formula & symmetry & theory & calculated band gap [eV] \\
\hline
Co2OF3 & Imma & r²SCAN+U & 1.24 \\